TiCuSi₂ in #139 was studied in DFT-r2SCAN, where its states at the Fermi level per eV per atom of its element (Ti 3d) equals 0.80, its states at the Fermi level per eV per atom of its element (Cu 3d) equals 0.071 and its states at the Fermi level per eV per atom of its element (Si 3p) equals 0.19. LiNb2O4 in Pnnm was studied in DFT-r2SCAN, where its states at the Fermi level per eV per atom of its element (Nb 4d) equals 1.23 and its states at the Fermi level per eV per atom of its element (O 2p) equals 0.16. V₂RhPd in #123 was studied in DFT-r2SCAN, where its states at the Fermi level per eV per atom of its element (V 3d) equals 1.10, its states at the Fermi level per eV per atom of its element (Rh 4d) equals 0.42 and its states at the Fermi level per eV per atom of its element (Pd 4d) equals 0.21. Within DFT-r2SCAN, YNiP in P-6m2 is found to have a states at the Fermi level per eV per atom of its element (Y 4d) of 0.59, a states at the Fermi level per eV per atom of its element (Ni 3d) of 0.40 and a states at the Fermi level per eV per atom of its element (P 3p) of 0.19. Within DFT-r2SCAN, TiNi₄Si₂ in #136 is found to have a states at the Fermi level per eV per atom of its element (Ti 3d) of 1.28, a states at the Fermi level per eV per atom of its element (Ni 3d) of 0.61 and a states at the Fermi level per eV per atom of its element (Si 3p) of 0.30. YAu₂Sn₂ in #11 was studied in DFT-r2SCAN, where its states at the Fermi level per eV per atom of its element (Y 4d) equals 0.39, its states at the Fermi level per eV per atom of its element (Au 5d) equals 0.059, its states at the Fermi level per eV per atom of its element (Sn 5s) equals 0.043 and its states at the Fermi level per eV per atom of its element (Sn 5p) equals 0.32. Within r²SCAN+rVV10, Ca4Au2Bi5 in P2/m is found to have a states at the Fermi level per eV per atom of its element (Ca 3d) of 0.23, a states at the Fermi level per eV per atom of its element (Au 5d) of 0.044, a states at the Fermi level per eV per atom of its element (Bi 6s) of 0.027 and a states at the Fermi level per eV per atom of its element (Bi 6p) of 0.47. Within DFT-r2SCAN, LaScIr2Al in I-4m2 is found to have a states at the Fermi level per eV per atom of its element (La 5d) of 0.63, a states at the Fermi level per eV per atom of its element (La 4f) of 0.088, a states at the Fermi level per eV per atom of its element (Sc 3d) of 0.55, a states at the Fermi level per eV per atom of its element (Ir 5d) of 0.35 and a states at the Fermi level per eV per atom of its element (Al 3p) of 0.43.